1. Sn-for-Ga substitution with extra F near the interface of a-SiO2 capping a-InGaZnO4 (model 2), at a depth of 3.9 Å in amorphous InGaZnO4 from interface 1: HSE (remark: one site in one model; not checked against measurements) energy to release F to an interstitial site 7.0 Å into amorphous InGaZnO4, Fermi level at the VBM of amorphous InGaZnO4 -3.20 eV, fluorine binding energy with respect to interstitial F 7.0 Å into amorphous InGaZnO4 (positive = bound), Fermi level in the middle of the amorphous InGaZnO4 band gap -0.12 eV, Eb (positive if bound) vs. interstitial F 7.0 Å into amorphous InGaZnO4, EF at the conduction band minimum of amorphous InGaZnO4 -0.12 eV